Computed values

compound	case	theory	remark	result
gaseous NbF4(OiPr)⁻	doublet, anion of: tetrafluoro(isopropoxo)niobium	ωB97X-D3(BJ)	-	Nb Hirshfeld charge 0.79 e; lowest Hirshfeld partial charge on any F atom -0.40 e; max. Hirshfeld charge on one F atom -0.33 e; net charge on the O-i-Pr group from Hirshfeld population analysis -0.35 e; Hirshfeld spin population on the Nb atom 0.82; lowest Hirshfeld atomic spin density among the F atoms 0.01
bare β-Si3N4(0001)	C atom (in C5HF6O2; bonded to 3 F and C; one of 2 alike) of reacted hexafluoroacetylacetone (enol) (split into C5HF6O2 (on N and Si) and H (on N)), coverage 0.67 per nm²	PBEsol ΔSCF on r2SCAN+rVV10 geometries	not checked against measurements; the surface is metastable, as it has a lower form; other products may be lower	C 1s chemical shift relative to C bonded to 3 F and C in gas-phase Hhfac, mean of 2 such atoms -1.71 eV
amorphous indium-gallium oxide (2:1 In:Ga)	In atom (with a share of the trapped electrons; neighbours O at 2.13, 2.16, 2.19, 2.35 and 2.37 Å; nearest metal In at 3.14 Å; 1.92 Å from the defect) at an O vacancy (charge 0; the missing O was bonded to 4 In; nearest metals In at 1.7 Å, In at 1.9 Å, In at 2.3 Å, In at 2.4 Å and Ga at 3.5 Å)	r2SCAN meta-GGA	such values missed their lab check, which had only other elements; a learned potential made the glass; it may ionize in a larger cell	¹¹⁵In nuclear quadrupole coupling constant (C_Q) 219 MHz; quadrupolar asymmetry parameter η_Q 0.63
fluorinated monoclinic HfO2(-111), with 18.3 F per nm²	In atom (bonded to 2 C, and to F of the surface) of intact adsorbed InMe3, coverage 0.76 per nm²	r2SCAN ΔSCF on r2SCAN+rVV10 geometries	its lab check passed, but had no case like this; the surface is metastable, as it has a lower form; partly dissociated, with a bond stretched by over 18%; its calibration, in a metal, may not carry over; at best metastable, as a reacted form is lower; a bond of the surface opens	E_B(In 3d5/2) (adsorbate-free surface E_vac = 0, calibrated to one experimental line) 452.19 eV